Calculated properties

DFT (r2SCAN) run on hexagonal PuRu3B2 in P6/mmm, (11-20) face, outermost layer PuRuB2, subsurface 2 Ru finished: work function φ = 3.56 eV
DFT (r2SCAN) run on C16 Zr2Ni in I4/mcm, (110) surface, ending in half a plane of Zr over Zr finished: work function φ = 3.48 eV
DFT (r2SCAN) run on hexagonal MgAu2Ga in P6_3/mmc, (10-12) face, outermost layer MgAu, subsurface 2 Ga finished: work function φ = 4.02 eV
DFT (r2SCAN) run on PtGaTaO6 in P42nm, (110) surface, ending in 3 O over Pt2Ga2Ta2O6 finished: work function φ = 6.88 eV
DFT (r2SCAN) run on tetragonal Ba2Mn3Sb2O2 in I4/mmm, (101) face, outermost layer MnO, subsurface Sb finished: work function φ = 3.38 eV
DFT (r2SCAN) run on orthorhombic La2Al3Ge4 in Cmce, (010) face, outermost layer La, subsurface Ge finished: work function φ = 2.05 eV
DFT (r2SCAN) run on Nb3SiC in Cmcm, (130) surface, ending in Si over Nb finished: work function φ = 4.33 eV
DFT (r2SCAN) run on Cr4Al11 in P-1, (001) surface, ending in Cr over Al finished: work function φ = 4.27 eV
DFT (r2SCAN) run on monoclinic CoNiAs4 in P2/m, (001) face, outermost layer As, subsurface Ni finished: work function φ = 5.06 eV
DFT (r2SCAN) run on orthorhombic ThMoB4 in Cmmm, (001) face, outermost layer 4 B, subsurface ThMo finished: work function φ = 5.97 eV
DFT (r2SCAN) run on tetragonal DyFe2Ge2 in I4/mmm, (001) face, outermost layer Dy, subsurface Ge finished: work function φ = 2.54 eV
r2SCAN+rVV10 run on hexagonal CaAgBi in P6_3mc, (10-12) face, outermost layer Bi, subsurface Ag and 2 Ca finished: work function φ = 4.18 eV
DFT (r2SCAN) run on orthorhombic Y3Mg2Ir2PdZn in Amm2, (001) face, outermost layer 2 Mg, subsurface Ir2Pd finished: work function φ = 3.57 eV
DFT (r2SCAN) run on hexagonal Zr6CuTe2 in P-62m, (0001) face, outermost layer Zr3Te2, subsurface Zr3Cu finished: work function φ = 3.40 eV
DFT (r2SCAN) run on orthorhombic ordered Hf1.5Zr1.5In in Pmmm, (010) face, outermost layer Hf2Zr2, subsurface HfZrIn2 finished: work function φ = 3.98 eV
DFT (r2SCAN) run on tetragonal LaAu3Si in I4mm, (112) face, outermost layer Au, subsurface LaAu2 finished: work function φ = 3.82 eV
DFT (r2SCAN) run on tetragonal Mg4RhPd in P4/mmm, (100) face, outermost layer half a layer of Mg2Rh, subsurface Mg2Pd finished: work function φ = 3.56 eV
DFT (r2SCAN) run on tetragonal SrIrPdGaSn in P4/nmm, (001) face, outermost layer half a layer of Sr, subsurface Sn finished: work function φ = 2.51 eV
DFT (r2SCAN) run on monoclinic Ca2Zn3Ga in Cm, (001) face, outermost layer CaZn, subsurface Ga finished: work function φ = 2.78 eV
DFT (r2SCAN) run on orthorhombic MnFeGe in Pmmn, (100) face, outermost layer half a layer of MnFeGe, subsurface MnFeGe finished: work function φ = 4.08 eV
DFT (r2SCAN) run on SrCuF6 in R-3m, (10-11) surface, ending in half a plane of Sr over 2 F finished: work function φ = 6.73 eV
DFT (r2SCAN) run on orthorhombic LiIrB in Fddd, (011) face, outermost layer half a layer of Li, subsurface Ir finished: work function φ = 3.83 eV
DFT (r2SCAN) run on C15 GdMg2, (111) face, outermost layer half a layer of Gd, subsurface 3 Mg finished: work function φ = 2.97 eV
DFT (r2SCAN) run on Au3SnSb2 in I4/mmm, (101) surface, ending in Au over Sn finished: work function φ = 4.49 eV
DFT (r2SCAN) run on tetragonal Sr2MgGa7 in P-4m2, (001) face, outermost layer half a layer of Sr, subsurface Ga finished: work function φ = 2.89 eV
DFT (r2SCAN) run on L21 Co2CrAl, (111) face, outermost layer half a layer of Co, subsurface Cr finished: work function φ = 4.08 eV
DFT (r2SCAN) run on tetragonal TiMoN2 in P4/mmm, (100) face, outermost layer half a layer of MoN, subsurface TiN finished: work function φ = 3.64 eV
DFT (r2SCAN) run on Cu2HgGeTe2S2 in Fmm2, (113) surface, ending in Ge over CuS finished: work function φ = 4.39 eV
DFT (r2SCAN) run on cubic Ti3TaN4 in Pm-3m, (210) face, outermost layer TiTaN2, subsurface Ti2N2 finished: work function φ = 3.02 eV
DFT (r2SCAN) run on Th7Ir3 in P63mc, (0001) surface, ending in 3 Ir over 3 Th finished: work function φ = 3.64 eV
DFT (r2SCAN) run on tetragonal ScNi2Si2 in I4/mmm, (101) face, outermost layer Sc, subsurface Ni finished: work function φ = 2.91 eV
DFT (r2SCAN) run on orthorhombic Fe7Co in Immm, (011) face, outermost layer half a layer of Fe, subsurface Fe, Fe, Fe and Co finished: work function φ = 4.36 eV